First-principles data

| Formula | Space group | System | Method | Result | experiment |
|---|---|---|---|---|---|
| Mg5Pt3 | Cmmm, No. 65 | - | r²SCAN | density 8.901 g/cm³; mean distance to the nearest neighbour 2.736 Å; mean distance from the Pt site to its first shell of neighbours 2.796 Å | - |
| Cu4InLu | F-43m, No. 216 | +3.6% biaxial strain in the (001) plane | r²SCAN | density 9.676 g/cm³; mean distance to the nearest neighbour 2.636 Å; shortest distance from Lu to its first shell of neighbours 2.924 Å; longest distance from Lu to its first shell of neighbours 3.121 Å; strain normal to the (001) plane -3.015 % | - |
| F8Pb2Sn | C2/m, No. 12 | - | HSE06 | density 6.015 g/cm³; mean distance to the nearest neighbour 2.108 Å; lattice constant a 10.57 Å; lattice constant b 7.750 Å; lattice constant c 4.870 Å; β of the conventional cell 108.5 ° | - |
| Cd2SeS | P3m1 | 3 + 3 superlattice | r²SCAN | density 5.146 g/cm³; mean distance to the nearest neighbour 2.586 Å; lattice constant a 4.251 Å; lattice constant c 20.77 Å; mean distance from S to its 4 nearest neighbours 2.566 Å; mean distance from Se to its 4 nearest neighbours 2.638 Å | - |
| Mg3Pd4Zr | P4/mmm, No. 123 | - | r²SCAN | density 7.446 g/cm³; mean distance to the nearest neighbour 2.760 Å; lattice constant a 3.143 Å; lattice constant c 13.31 Å; mean distance from the Zr site to its 14 nearest neighbours 3.035 Å | - |
| AcK2SbSe4 | P2/m, No. 10 | - | r²SCAN | density 4.799 g/cm³; mean distance to the nearest neighbour 3.068 Å; lattice constant a 7.616 Å; lattice constant b 4.405 Å; lattice constant c 8.072 Å; β of the conventional cell 108.4 ° | - |
| C2PTi3 | P63/mmc, No. 194 | - | r²SCAN | density 4.678 g/cm³; mean distance to the nearest neighbour 2.207 Å; lattice constant a 3.153 Å; lattice constant c 16.38 Å; mean distance from the Ti site to its first shell of neighbours 2.173 Å | - |
| C5Ge3Ti2 | P3m1, No. 156 | - | r²SCAN | density 5.002 g/cm³; mean distance to the nearest neighbour 1.993 Å; lattice constant a 3.285 Å; lattice constant c 13.28 Å; mean distance from the Ge site to its 4 nearest neighbours 1.997 Å | - |
| BrISr | Pnma, No. 62 | - | r²SCAN | density 4.809 g/cm³; mean distance to the nearest neighbour 3.286 Å; lattice constant a 8.507 Å; lattice constant b 4.864 Å; lattice constant c 9.828 Å; mean distance from Sr to its 9 nearest neighbours 3.400 Å | - |
| CuNa2NbS4 | I-42m, No. 121 | - | HSE06 | density 2.817 g/cm³; mean distance to the nearest neighbour 2.408 Å; lattice constant a 5.532 Å; lattice constant c 12.74 Å; mean distance from the Nb site to its 4 nearest neighbours 2.281 Å | - |
| Sn2Cu | C2/c | - | r²SCAN | density 7.563 g/cm³; mean distance to the nearest neighbour 2.616 Å; lattice constant a 6.622 Å; lattice constant b 11.50 Å; lattice constant c 4.312 Å; β of the conventional cell 126.4 ° | - |
| IMgNSr | P-3m1, No. 164 | - | r²SCAN | density 4.774 g/cm³; mean distance to the nearest neighbour 2.627 Å; lattice constant a 3.750 Å; lattice constant c 14.44 Å; mean distance from the Mg site to its 3 nearest neighbours 2.363 Å | - |
| CuMo | Pmma, No. 51 | - | r²SCAN | density 9.736 g/cm³; mean distance to the nearest neighbour 2.602 Å; lattice constant a 4.362 Å; lattice constant b 2.626 Å; lattice constant c 4.750 Å; mean distance from the Cu site to its 12 nearest neighbours 2.677 Å | - |
| B2GaLuO6 | R-3, No. 148 | - | r²SCAN | density 6.068 g/cm³; mean distance to the nearest neighbour 1.527 Å; lattice constant a 4.739 Å; lattice constant c 15.29 Å; mean distance from Lu to its 6 nearest neighbours 2.247 Å; mean distance from Ga to its 6 nearest neighbours 1.991 Å | - |
| Li2O | Fm-3m, No. 225 | +1.6% uniaxial strain along [110] | PBEsol | density 2.052 g/cm³; mean distance to the nearest neighbour 1.974 Å; shortest distance from O to its first shell of neighbours 1.974 Å; longest distance from O to its first shell of neighbours 2.001 Å; mean transverse strain -0.295 % | unstrained Li2O (Fm-3m): density = 2 g/cm³ (293 K) |
| GaPbS | R-3m | - | rev-vdW-DF2 | density 6.683 g/cm³; mean distance to the nearest neighbour 2.511 Å; lattice constant a 3.552 Å; lattice constant c 42.17 Å; mean distance from the Pb site to its 4 nearest neighbours 3.375 Å | - |